DFT results

The reaction Ru(dmpd)2 → C14H21Ru* + H* (by C-H scission; Ru(dmpd)2 = bis(2,4-dimethylpentadienyl)ruthenium) on clean TiSi2(001) with the C54 structure (in-plane cell area 1.57 nm²) was studied in r2SCAN+rVV10 (remark: other bonds change too; the slab has a lower form), where its Bader charge of the reacting Ti atom at the transition state equals 1.32 e, its Bader charge of the reacting C atom at the transition state equals -0.22 e and its Bader charge of the reacting H atom at the transition state equals -0.24 e.
Within r2SCAN+rVV10, the reaction SiMe2(tBu)(NMe2) → C8H20NSi* + H* (by C-H scission, on the surface's metal atoms; SiMe2(tBu)(NMe2) = (tert-butyl)(dimethylamino)dimethylsilane) on clean (100) surface of TiN (in-plane cell area 1.16 nm²) is found to have a Bader charge of the reacting Ti atom at the transition state of 1.83 e, a Bader charge of the reacting C atom at the transition state of 0.07 e and a Bader charge of the reacting H atom at the transition state of -0.23 e.
The reaction SiMe2(NMe2)2 → SiMe2(NMe2)* + NMe2* (SiMe2(NMe2)2 = bis(dimethylamino)dimethylsilane) on non-crystalline TiO2 with 4.1 surface OH groups per square nanometer (in-plane cell area 1.46 nm²) was studied in r2SCAN+rVV10 (remark: one patch of a glass that a learned potential made), where its Bader charge of the reacting Ti atom at the transition state equals 2.34 e, its Bader charge of the reacting O atom at the transition state equals -1.38 e, its Bader charge of the reacting Si atom at the transition state equals 3.00 e and its Bader charge of the reacting N atom at the transition state equals -1.20 e.
Within r2SCAN+rVV10, the reaction O-H* + TiF4 → O-TiF3* + HF (first ligand exchange) on α-cristobalite SiO2(101) surface with 4.9 single silanol groups/nm² (A_cell = 1.63 nm²) (remark: charges from the smooth valence density) is found to have a Bader charge of the reacting Ti atom at the transition state of 2.46 e and a Bader charge of the reacting F atom at the transition state of -0.71 e.